First-principles data

Calculations on MoSi$_2$ (moly disilicide) (space group I4/mmm) (at stoichiometry) with RPBE + transition-state theory with r2SCAN vibrations (remark: the same calculation in r2SCAN missed its lab check on diffusion in compounds; may not be converged with the cell's size; a lower path may exist) yield an activation energy for net-transport (non-tracer) diffusion of Si in the basal plane at 300 °C of 2.64 eV, a base-10 logarithm of the in-plane (basal) diffusion coefficient of Si for net transport rather than tracer motion, in cm²/s, at 100 °C of -36.6, a base-10 logarithm of the in-plane (basal) diffusion coefficient of Si for net transport rather than tracer motion, in cm²/s, at 300 °C of -24.1 and a base-10 logarithm of the in-plane (basal) diffusion coefficient of Si for net transport rather than tracer motion, in cm²/s, at 400 °C of -20.7.